Calculated properties

Formula, Theory, Result
film of fcc Pt (111) on cubic YPd3 (111), r2SCAN+rVV10, work of separation 3.64 J m⁻²; shortest nearest-neighbour distance across the interface 2.60 angstrom; Φ(Pt) − Φ(YPd3) 1.72 eV
Pm-3m YMg(111) on Fm-3m YH2(111), r2SCAN+rVV10, work of separation 1.22 J m⁻²; shortest nearest-neighbour distance across the interface 2.14 angstrom; Φ(YMg) − Φ(YH2) -0.0507 eV
film of rhombohedral AgScO2 (0001) on 6H SiC (0001)B, r2SCAN+rVV10, work of separation 2.91 J m⁻²; shortest nearest-neighbour distance across the interface 1.68 angstrom; interface dipole (ID) -3.15 eV
film of trigonal Se (10-10) on tetragonal Bi2O2Se (112), r2SCAN+rVV10, work of separation 0.363 J m⁻²; shortest nearest-neighbour distance across the interface 2.95 angstrom; interface dipole (ID) 0.220 eV